When an O atom (bonded to 2 In and 1 Ga; 3.34 Å from the defect) at an O vacancy (charge 0; the missing O was bonded to 1 In and 2 Ga; nearest metals Ga at 1.4 Å, Ga at 1.6 Å, In at 2.6 Å, In at 3.8 Å and In at 3.9 Å) in amorphous In-Ga oxide (In:Ga = 1:1) is calculated with LAK on r2SCAN geometries (remark: such values missed their lab check; a learned potential made the glass), the nuclear quadrupole coupling constant C_Q of ¹⁷O is 3.38 MHz. We ran HSE06 on r2SCAN geometries on an O atom (bonded to 1 Ga and 2 Zn; 2.85 Å from the defect) at an O vacancy holding one H (charge -1; as H on metal; the missing O was bonded to 1 In, 1 Ga and 1 Zn; nearest metals Zn at 1.6 Å, Ga at 2.0 Å, In at 2.5 Å, Ga at 3.2 Å and Zn at 3.7 Å) in low-density amorphous InGaZnO4 (4.75 g/cm³) (remark: such values missed their lab check; a learned potential made the glass; metals trap two of the electrons, and in HSE06 such forms are almost never as stable as charge +1) and found that its nuclear quadrupole coupling constant C_Q of ¹⁷O is 4.39 MHz. We ran HSE06 on r2SCAN geometries on an O atom (bonded to 2 In and 2 Zn; 3.64 Å from the defect) (the lower in coupling of 2 such) at an O vacancy holding one H (charge -1; as H on metal; the missing O was bonded to 1 In, 1 Ga and 1 Zn; nearest metals In at 1.7 Å, In at 2.0 Å, In at 2.3 Å, Zn at 2.3 Å and Zn at 3.7 Å) in amorphous multicomponent oxide with In, Ga and Zn cations in a mole ratio of 5:1:6 (remark: such values missed their lab check; a learned potential made the glass; the structure isn't a minimum in HSE06; metals trap two of the electrons, and in HSE06 such forms are almost never as stable as charge +1) and found that its nuclear quadrupole coupling constant C_Q of ¹⁷O is -3.54 MHz. When an O atom (bonded to 1 Ga and 3 Zn; 3.49 Å from the defect) at interstitial H (charge -1; as a hydroxyl; nearest metals Zn at 2.2 Å, In at 2.5 Å, In at 2.7 Å, Ga at 3.3 Å and Ga at 3.3 Å) in amorphous multicomponent oxide with In, Ga and Zn cations in a mole ratio of 3:1:2 is calculated with HSE06 on r2SCAN geometries (remark: such values missed their lab check; a learned potential made the glass; the structure isn't a minimum in HSE06; it may ionize in a larger cell; metals trap two of the electrons, and in HSE06 such forms are almost never as stable as charge +1; includes a lasting rearrangement of the glass), the nuclear quadrupole coupling constant C_Q of ¹⁷O is 3.51 MHz.